crystal & symmetry & functional & remark & result \\
\hline
As2STeSe & P2/m & r2SCAN+rVV10 & doubtful & hole mass (harmonic mean over directions) 0.378 m_e \\
Sn$_3$Si$_4$ & R$\bar{3}$m & PET-MAD-S 1.6 (machine-learned potential) & - & bulk modulus 61 GPa \\